Computed values

CaHBr (001) deposited on ZnSe (110) was studied in r2SCAN+rVV10 with HSE06 band edges, where its valence band offset (film relative to the substrate) equals -1.44 eV and its conduction band offset (film relative to the substrate) equals 1.37 eV.
P63/mmc LiO(0001) on I-42d CuInS2(101) was studied in r2SCAN+rVV10 with HSE06 band edges, where its valence band offset (film relative to the substrate) equals -0.340 eV and its conduction band offset (film relative to the substrate) equals 2.83 eV.